[ensemble Monte Carlo (on r2SCAN's valleys corrected by HSE06)] YAsTe in Pnma: electron drift velocity at 100 kV/cm = 0.42 10⁷ cm/s
[ensemble Monte Carlo (on r2SCAN's valleys corrected by HSE06)] SrZn2As2 in P-3m1 (remark: with couplings borrowed from higher states): electron drift velocity at 100 kV/cm = 0.79 10⁷ cm/s
[ensemble Monte Carlo (on r2SCAN's valleys corrected by HSE06)] chalcopyrite BeSiP2: electron drift velocity at 100 kV/cm = 1.40 10⁷ cm/s
[ensemble Monte Carlo (on r2SCAN's valleys corrected by HSE06)] Cu4TiS4 in I-42m (remark: with imaginary phonons left out): electron drift velocity at 100 kV/cm = 0.46 10⁷ cm/s
[ensemble Monte Carlo (on r2SCAN's valleys corrected by HSE06)] OsAsP in P2/m: electron drift velocity at 100 kV/cm = 0.93 10⁷ cm/s
[ensemble Monte Carlo (on r2SCAN's valleys corrected by HSE06)] c-boron arsenide (remark: with couplings borrowed from higher states): electron drift velocity at 100 kV/cm = 1.03 10⁷ cm/s
[ensemble Monte Carlo (on r2SCAN's valleys corrected by HSE06)] GaAlS3 in Cc: electron drift velocity at 100 kV/cm = 0.70 10⁷ cm/s
[ensemble Monte Carlo (on r2SCAN's valleys corrected by HSE06)] CuGaGeS4 in I-4: electron drift velocity at 100 kV/cm = 0.73 10⁷ cm/s
[ensemble Monte Carlo (on r2SCAN's valleys corrected by HSE06)] chalcopyrite CuBSe2 in I-42d: electron drift velocity at 100 kV/cm = 0.93 10⁷ cm/s
[ensemble Monte Carlo (on r2SCAN's valleys corrected by HSE06)] chalcopyrite BeSnAs2 (remark: with couplings borrowed from higher states): electron drift velocity at 100 kV/cm = 0.76 10⁷ cm/s
[ensemble Monte Carlo (on r2SCAN's valleys corrected by HSE06)] GaAl2P3 in Cc: electron drift velocity at 100 kV/cm = 1.30 10⁷ cm/s
[ensemble Monte Carlo (on r2SCAN's valleys corrected by HSE06)] stannite copper zinc germanium sulfide in I-42m: electron drift velocity at 100 kV/cm = 0.90 10⁷ cm/s